Computed values

PBEsol on r²SCAN+rVV10 geometries gives a freestanding (100)-oriented rutile SnO₂ (P42/mnm) film 6 cation layers thick (2×1 cell, 2 × (O → 2 F) on each face, 30 Å² cell) (remark: not checked against measurements) a surface energy γ (mean of both faces, relative to the crystal and free HF and H2O at 0 K) of -0.20 J/m2, a relative energy with respect to bulk rutile (P42/mnm) and isolated HF and H₂O molecules at 0 K of -62.3 meV per cation, a ΔE per O → 2 F exchange vs. the bare slab (HF in, H₂O out, negative if favorable) of -1.389 eV and an absolute difference in E_vac between the top and bottom surfaces of 0.00 eV. LDA on rescaled PBEsol geometries predicts that the (597) surface of CoSi2 (fluorite structure, unreconstructed, terrace ending in a whole Si-Co-Si layer, vicinal to (111), third lowest-energy edge termination in PBEsol at midway chemical potentials, whose least coordinated atom is Co with 4 neighbours, with 1 fewer Si atom per period than the crystal and its terraces would have) (remark: not checked against measurements) has a surface energy γ (chemical potentials midway between the pure elements' limits) of 2.21 J/m2. one-shot HSE06 on r²SCAN+rVV10 orbitals and geometries predicts that a freestanding (112)-oriented tetragonal HfO₂ (P42/nmc) thin film with a thickness of 8 cation layers (indexed using lattice parameters 3.6, 3.6 and 5.2 Å, applied biaxial strain of +3%, nothing adsorbed) (remark: not checked against measurements; it may have no barrier to the lower form; only metastable) has a surface energy γ (mean of both faces, relative to the equally strained crystal) of 1.58 J/m2 and an energy with respect to strain-free monoclinic bulk (P21/c) of 672.1 meV per cation. PBEsol on r²SCAN+rVV10 geometries predicts that a freestanding 10-cation-layer (010) slab cleaved from bulk C2/m β-Ga₂O₃ (indexed with a = 12.2 Å, b = 3.0 Å, c = 5.8 Å, coverage of 3 NH₃ per 69 Å² on each surface) (remark: not checked against measurements) has a surface energy γ (mean of both faces, relative to the crystal and free NH3 at 0 K) of 0.31 J/m2, an energy relative to bulk β (C2/m) and free NH₃ at 0 K of 67.6 meV per cation and an E_ads per NH₃ on the clean slab (negative if exothermic) of -1.508 eV.